Task: estimate the r2SCAN+rVV10 result for amorphous SiGeBPOx (Si:Ge:B:P = 41:27:16:16) (remark: a learned potential made the glass).
Answer: density 2.708 g/cm³, Young's modulus 57.3 GPa, mean coordination of the cations 3.94, mean bond length 1.614 Å and formation energy -2.44 eV/atom

Task: estimate the r2SCAN+rVV10 result for amorphous Sb32As21Te47 (remark: a learned potential made the glass).
Answer: density 5.810 g/cm³, Young's modulus 24.4 GPa, mean coordination 2.71, mean bond length 2.803 Å and formation energy 0.0487 eV/atom

Task: estimate the r2SCAN result for amorphous Co55Fe25B10Ti10 (remark: a learned potential made the glass).
Answer: density 7.786 g/cm³, mean bond length 2.514 Å and formation energy -0.0213 eV/atom

Task: estimate the r2SCAN result for amorphous W74N26 (remark: a learned potential made the glass).
Answer: density 16.56 g/cm³, mean coordination 10.3, mean bond length 2.701 Å and formation energy 0.148 eV/atom

Task: estimate the r2SCAN+rVV10 result for amorphous ZnSnSiGaOx (Zn:Sn:Si:Ga = 46:23:17:14) (remark: a learned potential made the glass).
Answer: density 5.153 g/cm³, Young's modulus 102 GPa, mean coordination of the cations 4.58, mean bond length 1.939 Å and formation energy -1.96 eV/atom

Q: What does r2SCAN+rVV10 give for amorphous Ga–Ge–Te (15 at.% Ga, 8 at.% Ge and 77 at.% Te) (remark: a learned potential made the glass)?
A: The density is 5.411 g/cm³, the Young's modulus is 19.8 GPa, the mean coordination is 2.73, the mean bond length is 2.704 Å and the formation energy is -0.0575 eV/atom.

Q: What does r2SCAN+rVV10 give for amorphous Zr54Ti29Si17 oxide (remark: a learned potential made the glass)?
A: The density is 4.514 g/cm³, the Young's modulus is 123 GPa, the mean coordination of the cations is 5.82, the mean bond length is 2.023 Å and the formation energy is -3.43 eV/atom.

Task: estimate the r2SCAN+rVV10 result for amorphous AlBSiOx (Al:B:Si = 62:20:18) (remark: a learned potential made the glass).
Answer: density 2.746 g/cm³, Young's modulus 111 GPa, mean coordination of the cations 4.18, mean bond length 1.713 Å and formation energy -3.01 eV/atom

Task: estimate the r2SCAN+rVV10 result for amorphous La-Al-O (cation ratio La:Al = 83:17) (remark: a learned potential made the glass).
Answer: density 5.873 g/cm³, Young's modulus 84.9 GPa, mean coordination of the cations 6.11, mean bond length 2.388 Å and formation energy -3.61 eV/atom

Q: What does a learned potential give for amorphous Si-Al-Y-O-N (cation ratio Si:Al:Y = 58:28:14, N/(N+O) = 0.22)?
A: The density is 3.062 g/cm³, the number density is 78.50 atoms/nm³ and the mean coordination of the cations is 4.427.

Task: estimate the a learned potential result for amorphous SiLaAlOx (Si:La:Al = 44:36:20).
Answer: density 4.016 g/cm³, number density 69.05 atoms/nm³ and mean coordination of the cations 5.192

Q: What does a learned potential give for amorphous silicon magnesium oxide (Mg/(Si+Mg) = 0.11)?
A: The density is 2.237 g/cm³, the number density is 67.23 atoms/nm³ and the mean coordination of the cations is 4.044.

Q: What does r2SCAN+rVV10 give for amorphous Si-Ca-O-N (cation ratio Si:Ca = 95:5, N/(N+O) = 0.66) (remark: a learned potential made the glass)?
A: The density is 2.870 g/cm³, the Young's modulus is 179 GPa, the mean coordination of the cations is 4.13, the mean bond length is 1.773 Å and the formation energy is -1.64 eV/atom.

Task: estimate the r2SCAN+rVV10 result for amorphous In67Si21Zn12 oxide (remark: a learned potential made the glass).
Answer: density 5.849 g/cm³, Young's modulus 95.1 GPa, mean coordination of the cations 5.14, mean bond length 2.052 Å and formation energy -2.05 eV/atom

Task: estimate the r2SCAN+rVV10 result for amorphous AlHfZrSiOx (Al:Hf:Zr:Si = 75:10:10:5) (remark: a learned potential made the glass).
Answer: density 4.142 g/cm³, Young's modulus 149 GPa, mean coordination of the cations 4.85, mean bond length 1.880 Å and formation energy -3.31 eV/atom

Q: What does r2SCAN+rVV10 give for amorphous As31Ge20Se29S20 (remark: a learned potential made the glass)?
A: The density is 3.993 g/cm³, the Young's modulus is 19.6 GPa, the mean coordination is 2.71, the mean bond length is 2.379 Å and the formation energy is -0.108 eV/atom.